Simulation summary

Calculations on Ba7Hf8S23 (Pc) with r2SCAN+rVV10 yield a mass per unit volume of 5.57 g cm⁻³, an energy relative to competing phases of 46 meV per atom, a cohesive energy of the solid of 5.77 eV/atom and an electronic density of states at the Fermi level N(EF) of 0.16 per eV per atom.

With r2SCAN meta-GGA, we obtain for a neutral V_O center in AlB₂BiO₆ (R3̄c, No. 167) a change in total supercell magnetisation on introducing a vacancy of 0.00 μ_B.

With DFT-LDA, we obtain for Ni5GeBi (I4/mmm) a V/N of 12.4 Å^3/atom.

Calculations on a neutral O vacancy in HgMoO4 (C2/c) (O-rich) with r2SCAN+U yield an energy of formation of 3.08 eV.

Calculations on zinc diselenide (P4₂/m, No. 84) with r2SCAN+rVV10 yield a B0 of 27 GPa.

With r2SCAN meta-GGA, we obtain for Co₈Ga₇Ge₅ (P1, No. 1) a calculated band gap Eg of 0.00 eV.

Calculations on yttrium carbodiimide (C2/m, No. 12) with r2SCAN meta-GGA yield a calculated min. direct gap of 2.97 eV.

With DFT-LDA, we obtain for Pt₅SiTi (P4/mmm, No. 123) a net spin moment of 0.00 Bohr magnetons per atom.

Calculations on protactinium pentachloride (C2/c, No. 15) with r2SCAN+rVV10 yield a mass per unit volume of 3.78 g cm⁻³, an energy relative to competing phases of -189 meV per atom and a cohesive energy of the solid of 4.40 eV/atom. As measured, PaCl5 (C2/c) has a density of 3.74 g/cm³ (monoclinic).

With r2SCAN meta-GGA, we obtain for ordered Ta₀.₅Nb₀.₅ (Cmmm, No. 65) an average surface energy of the equilibrium crystal shape of 2.60 J m⁻², a relative area of the most exposed facet family in the Wulff construction of 23 %, an equilibrium morphology flatness of 1.01, a crystal elongation from the Wulff construction of 1.03, a sphericity Ψ of the equilibrium particle shape of 0.97 and an energy of formation of a 5 nm nanocrystal of 0.395 eV/atom.

With r2SCAN meta-GGA, we obtain for AlReSiW (P4/nmm, No. 129) a B0 of 247 GPa.

With r2SCAN meta-GGA, we obtain for CuO₄Rh₂ (I4₁/amd, No. 141) a shear modulus μ of 48 GPa and a Young's modulus of elasticity of 131 GPa.

Calculations on the (0001) surface of CsZr4N5 (R-3m) with r2SCAN+rVV10 yield a specific surface energy of 1.31 J m⁻².

With the study of doping limits (r2SCAN, against HSE06's band edges), we obtain for SrLaPSe (P4/mmm) a p-type Fermi level limit above Ev of 0.12 eV and an n-type dopability limit below the conduction-band minimum (CBM) of -0.54 eV.

With HSE06 hybrid DFT, we obtain for AgRb₂SbTe₄ (Fddd, No. 70) a calculated min. direct gap of 0.06 eV and a calculated fundamental gap including spin–orbit effects of 0.00 eV.

With r2SCAN meta-GGA, we obtain for Br₄Cs₂Mg (I4/mmm, No. 139) a B0 of 17 GPa.

With r2SCAN+U, we obtain for Ba₃FeMo₂O₁₂ (C2/c, No. 15) a B0 of 64 GPa.

With r2SCAN meta-GGA, we obtain for Ac₃O₆Th (Ia3̄, No. 206) a max. atomic moment of 0.02 μ_B.

Calculations on Hf3Al3C (Fd-3m) with r2SCAN meta-GGA yield a formation energy of -0.59 eV/atom.

With DD-r2SCANH with spin-orbit coupling, we obtain for Cd2InGaGe2N6 (P1) a calculated band gap Eg of 2.20 eV.

With r2SCAN+rVV10, we obtain for a (110)-oriented AgCuSnTe₄Zn surface (I4̄, No. 82) a specific surface energy of 0.49 J m⁻².

Calculations on Ga₆Li₃N₇ (R3̄m, No. 166) with HSE06 hybrid DFT yield a formation energy of -0.48 eV/atom.

With r2SCAN meta-GGA, we obtain for Li2Pd5H3 (I4/mmm) a V/N of 10.8 Å^3/atom.

Calculations on N₁₂NaNb₆S₆Ta₃Zr₆ (P6̄2m, No. 189) with r2SCAN meta-GGA yield a formation energy of -1.49 eV/atom.

With r2SCAN meta-GGA, we obtain for Al₂Ni₃Si (P3̄m1, No. 164) a mass per unit volume of 6.29 g cm⁻³, an energy relative to competing phases of 23 meV per atom, a cohesive energy of the solid of 4.89 eV/atom and an electronic density of states at the Fermi level N(EF) of 0.29 per eV per atom.

Calculations on Hg₇Mg₈Ti (P4/mmm, No. 123) with r2SCAN meta-GGA yield a net spin moment of 0.00 Bohr magnetons per atom.

With r2SCAN meta-GGA, we obtain for LiNb6In2B3Bi2 (P-3m1) a V/N of 17.7 Å^3/atom.

Calculations on AlAs₂Ca₃LiS₂ (R3m, No. 160) with HSE06 hybrid DFT yield a calculated min. direct gap of 1.46 eV.

With HSE06+D3, we obtain for InNaS₂ (R3̄m, No. 166) a net spin moment of 0.00 Bohr magnetons per atom.

Calculations on Li₆N₆PuZr₂ (P3̄1m, No. 162) with HSE06 hybrid DFT yield a calculated band gap Eg of 2.53 eV.

With r2SCAN meta-GGA, we obtain for BaCo₂Si₂ (P2₁/c, No. 14) a square root of the Fermi-surface average of v_F² of 2.54 10⁵ m/s.

With r2SCAN meta-GGA, we obtain for Hf₂O₁₃Sn₄Ta₂ (P1, No. 1) a calculated band gap Eg of 1.77 eV.